First-principles data

- SiH3OC(CH3)(CHC(CH3)(O)) adsorbed on Ni/Si-terminated NiSi(111): RPBE//rev-vdW-DF2 (remark: the same calculation in rev-vdW-DF2 missed its lab check; a lower, chelated state may have been missed) E_ads (negative if bound) -0.35 eV, formation energy relative to CH4(g), H2O(g), SiH4(g) and H2(g) 5.85 eV
- reaction Rh(cod)Cp(g) + 69/4 O2(g) → Rh(s) + 13 CO2(g) + 17/2 H2O(g), cod: 1,5-cyclooctadiene: r2SCAN+rVV10//rev-vdW-DF2 (remark: this method missed its lab check, putting depositions too far uphill) E_elec(products) − E_elec(reactants) -71.09 eV, Gibbs reaction energy at 200 °C, all gases at 1 bar each -72.77 eV, Gibbs reaction energy at 300 °C, all gases at 1 bar each -73.21 eV, Gibbs reaction energy at 400 °C, all gases at 1 bar each -73.66 eV
- AlN (aluminum nitride), silicon at the nitrogen position, charge +1, spin 1, about Cs symmetry, nucleus: Al with 4 N at 1.86 to 1.93 Å, 4.7 Å from the atom with the most spin, mean of 2 alike: r2SCAN on HSE06 geometries (remark: the sign means little, as η is near 1) aluminum-27 nuclear quadrupole coupling eQV_zz/h -5.82 MHz
- clean Si(001)-2×1, band of the skeletal bend at C bonded to four Si (mixed with the motion of the slab's own bonds; symmetric Si-C stretch of C bonded to four Si; one mode per cell) at the reacting site after the step SiH2Cl2(g) → SiHCl2* + H* (at the two atoms of one dimer (bare Si and bare C)), 2.4 nm² cell: rev-vdW-DF2 (remark: the product may have lower forms) harm. freq. 562 cm⁻¹
- baddeleyite (zirconia), nitrogen interstitial, charge +2, spin 1/2, about C1 symmetry, nucleus: O with 3 Zr at 2.04 to 2.15 Å, 2.56 Å from the atom with the most spin: DD-PBE0 on HSE06 geometries isotropic hyperfine parameter a for ¹⁷O -3.70 MHz, oxygen-17 anisotropic hyperfine constant b, defined by A∥ = a + 2b -1.79 MHz, ¹⁷O CQ -0.76 MHz, spin density integrated over the atom's Voronoi cell 0.009 electrons
- *CH3C → *CH2C + *H on the Si/Ti-terminated Ti5Si3(0001) facet: rev-vdW-DF2 (remark: not checked against measurements; the program warned about an electronic state) energy change of the surface reaction, each species adsorbed on its own -0.75 eV
- an adatom of H on free-standing monolayer WSe2 (2H) under 2% biaxial tension: dielectric-dependent range-separated hybrid r2SCAN (remark: the same atoms are lower as another defect; such values missed their lab check) trap level Et − Ev (+/0) 1.24 eV, trap depth Ec − Et (+/0) 1.05 eV, position of the +1/0 defect transition level relative to E_vac -4.61 eV, trap level Et − Ev (0/−) 2.02 eV, trap depth Ec − Et (0/−) 0.26 eV, position of the 0/-1 defect transition level relative to E_vac -3.82 eV
- amorphous Ir45Ta55 with one added Rh atom, starting positions at the largest voids, after relaxation, mean over sites: PBEsol on r2SCAN geometries (remark: not checked against measurements; a learned potential made the glass) solution energy with bulk rhodium as the reference state -0.52 eV, solution energy at the transition state of the lowest-barrier hop (bulk Rh reference) 0.94 eV
- adsorbate-free Ir(111), Si atom (in ClSi; bonded to Cl, and to 3 Ir of the surface) of reacted SiCl2 (split into ClSi (on Ir) and Cl (on Ir)), 0.98 nm⁻² coverage: r2SCAN ΔSCF on r2SCAN+rVV10 geometries (remark: not checked against measurements; other products may be lower) EB(Si 2p3/2) + Φ(adsorbate-free surface) − EB(Si 2p3/2 of Si bonded to 2 Cl in gas-phase SiCl2) -3.86 eV, Si 2p3/2 binding-energy shift excluding final-state relaxation, with the pre-adsorption surface work function added (reference: Si bonded to 2 Cl in gas-phase SiCl2) -0.06 eV, Si 2p3/2 binding-energy shift due to final-state effects, relative to silicon bonded to 2 chlorine atoms in gaseous SiCl2, after adding the work function of the surface without adsorbates -3.80 eV
- C occupying one Si site near the interface between (1-100)-oriented 4H-SiC and its SiO2 overlayer, 1.1 Å into the 4H-SiC from interface 1, at a site bonded to 3 C + 1 O: HSE (remark: one site in one model; one charge is only metastable; this method missed its lab check; includes rebonding) vertical (-1 → 0) level relative to the valence band maximum of 4H-SiC 1.90 eV, reorganization energy in the final charge state, q = -1 → 0 1.77 eV, mass-weighted atomic displacement on charge capture or emission, ΔQ (0/-1) 6.0 amu^½ Å
- diamond (carbon), lattice vacancy, global-minimum configuration found for each charge state: HSE relaxation volume at charge -1, Fermi level at the top of the valence band 0.7 Å^3, relaxation volume in charge state -1 with the Fermi level at the conduction band minimum -0.2 Å^3, dE_f/dε_∥ ((001) biaxial strain, tension positive, charge state -1, EF = E_VBM) -34 meV/%, dE_f/dε (uniaxial stress ∥ [110], tensile ε > 0, q = -1, EF = E_VBM) -17 meV/%
- ZrB2 (zirconium diboride) (P6/mmm), copper impurity atoms dissolved, element-rich limits at μi = μi(pure element) or where a vacancy formation energy reaches zero, other compounds neglected: r²SCAN (remark: not checked against measurements; may not be converged with the cell's size; this route is in doubt) activation energy for interstitial diffusion at equilibrium under Zr-rich conditions, referenced to the most stable site 8.31 eV, activation energy for interstitial diffusion at equilibrium under B-rich conditions, referenced to the most stable site 7.36 eV
- GaN (gallium nitride), fluorine interstitial adjacent to the fluorine interstitial, charge -1, spin 1/2, about Cs symmetry, nucleus: Ga with 4 N at 1.90 to 1.97 Å, 1.9 Å from the atom with the most spin, mean of 2 alike: PBEsol on HSE06 geometries (remark: the sign means little, as η is near 1) ⁶⁹Ga quadrupole coupling constant 19.6 MHz
- bare Cu(100) substrate, ordered monolayer of the sulfonic acid C12H26O3S (R-SO3H → RSO3* + ½ H2, R = dodecyl), areal density 4.51 nm⁻², 2-molecule supercell: optB88-vdW on rev-vdW-DF2 geometries (remark: not checked against measurements) average reaction energy per adsorbate (uncoated surface and gas as reference, negative = favourable) -2.85 eV
- WSi2 (tungsten disilicide) (I4/mmm), tungsten-on-silicon antisite defect: r²SCAN Ω_rel (supercell size: 225 sites) 7.9 Å^3, separation between the defect atom and its nearest Si neighbour 2.61 Å, Q_Bader(W), defect atom 0.39 e
- rocksalt-structured Ga0.75Sc0.25N with substitutional B at a cation fraction of 4.17%, no applied stress, one SQS realization with cell contents Ga34Sc12B2N48: r2SCAN+rVV10 mean Bader charge on Ga atoms 1.71 e, mean Bader charge on Sc atoms 1.92 e, mean Bader charge on B atoms 2.24 e, mean Bader charge on N atoms -1.78 e